Computed values

compound  symmetry  system  functional  remark  substitution energy E_sub [eV]
ZnNiRuSc  F-43m  substitutional Nb on the Sc site (NbSc), 1 in 8  HSE06  -  -0.19
ordered GaSe0.5S0.5  R3m  substitutional Cl on the Se site (ClSe), 1 in 7  MACE-MPA-0+D3(BJ) (machine-learned potential)  -  -0.27
zirconium silicate (ZrSiO4)  I41/amd  substitutional Se on the O site (SeO), 1 in 32  MACE-MPA-0 (machine-learned potential)  -  6.17
Ge2As2Te5  P-3m1  In substituting for Te (next to 3 As), 1 in 20  rev-vdW-DF2  -  0.15
A15 PtMo3  Pm-3n  substitutional Ag on the Pt site (AgPt), 1 in 8  PET-OMAD-S (machine-learned potential)  -  1.98
Ba2LaNbO6  R-3  Mo substituting for Nb, 1 in 4  HSE06  doubtful: it includes the strain energy of another functional's geometry  3.46
Sn3In4O12  P1  substitutional Hg on the In site (HgIn) (site 3 of 4), 1 in 8  r2SCAN  -  4.88
BiTlLi2Cl6  R-3  substitutional Na on the Li site (NaLi), 1 in 6  HSE06  -  0.01